Calculated properties

At the HSE06 level, As2 O8 Sr1 Ti1 (C2/m, monoclinic) shows a calculated smallest direct band-gap energy Eg,dir of 4.23 eV, a calculated band gap with SOC of 4.22 eV, a calculated density of 4.07 g cm⁻³ and an energy relative to competing phases of 10 meV per atom. According to HSE06+D3, Br2 Ge1 I2 Mg1 (R-3m, rhombohedral) has a calculated smallest direct band-gap energy Eg,dir of 2.83 eV, a calculated band gap with SOC of 2.43 eV, a calculated density of 4.63 g cm⁻³ and an energy relative to competing phases of 121 meV per atom.